Computed values

- WNi₈ [No. 139], +2.4% uniaxial strain along [100]: MEAM (force field) energy difference ΔE with respect to the unstrained lattice 4.591 meV/atom, stress along the uniaxial loading direction (positive for tension) 5.133 GPa
- Sn6Ge5Si [P3m1], -0.8% biaxial strain in the (0001) plane: GFN1-xTB (tight binding) energy difference ΔE with respect to the unstrained lattice 0.893 meV/atom, mean in-plane stress (negative in compression) -0.654 GPa
- RhSn₂ [No. 140], -1% biaxial strain in the (001) plane: r2SCAN (remark: doubtful) energy difference ΔE with respect to the unstrained lattice 2.718 meV/atom
- Ag₂PdO₂ [No. 71], -1% biaxial strain in the (010) plane: r2SCAN+rVV10 energy difference ΔE with respect to the unstrained lattice 1.520 meV/atom, mean in-plane stress (negative in compression) -1.715 GPa
- tetragonal yttrium disilicide, +3.6% biaxial strain in the (001) plane: HSE06 (remark: doubtful) energy difference ΔE with respect to the unstrained lattice 9.117 meV/atom
- C7H5NO5 [P-1], +1.6% biaxial strain in the (100) plane, other dimensions held: PET-OMat-S+D3(BJ) (machine-learned potential) energy difference ΔE with respect to the unstrained lattice 0.529 meV/atom, mean in-plane stress (negative in compression) 0.488 GPa
- Lu₂Cr₂C₃ [No. 12], +0.8% biaxial strain in the (100) plane: r2SCAN energy difference ΔE with respect to the unstrained lattice 1.135 meV/atom, mean in-plane stress (negative in compression) 1.935 GPa
- Co₃Ni₄ [No. 146], +3% shear strain between [1-100] and [0001]: MEAM (force field) energy difference ΔE with respect to the unstrained lattice 2.493 meV/atom, shear stress 2.433 GPa
- molybdite (molybdenum trioxide), +1.6% biaxial strain in the (100) plane: rev-vdW-DF2 energy difference ΔE with respect to the unstrained lattice 4.107 meV/atom, mean in-plane stress (negative in compression) 3.245 GPa
- SC16 GaAs [Pa-3], -4.5% uniaxial strain along [111]: r2SCAN energy difference ΔE with respect to the unstrained lattice 17.12 meV/atom, stress along the uniaxial loading direction (positive for tension) -5.845 GPa
- Ti3Te4 [R-3], -1% biaxial strain in the (0001) plane: PBEsol energy difference ΔE with respect to the unstrained lattice 0.417 meV/atom, mean in-plane stress (negative in compression) -0.219 GPa
- CaMgMo2N6 [P1], +1% biaxial strain in the (010) plane: r2SCAN energy difference ΔE with respect to the unstrained lattice 1.275 meV/atom, mean in-plane stress (negative in compression) 1.686 GPa
- 2H-MoTe2 [P63/mmc], +1.5% shear strain between [11-20] and [0001]: rVV10 energy difference ΔE with respect to the unstrained lattice 0.301 meV/atom, shear stress 0.233 GPa
- Ruddlesden-Popper Sr2TiO4 [I4/mmm], +1.5% uniaxial strain along [110]: rigid-ion Morse (force field) energy difference ΔE with respect to the unstrained lattice 1.753 meV/atom, stress along the uniaxial loading direction (positive for tension) 2.659 GPa
- NaCaIrH₆ [No. 129], +1.6% biaxial strain in the (001) plane, other dimensions held: MS-B86bl energy difference ΔE with respect to the unstrained lattice 1.335 meV/atom, mean in-plane stress (negative in compression) 1.452 GPa
- Cu3Au-type PdCu₃, +1.5% uniaxial strain along [110], other dimensions held: PET-OMat-S (machine-learned potential) energy difference ΔE with respect to the unstrained lattice 2.134 meV/atom, stress along the uniaxial loading direction (positive for tension) 3.455 GPa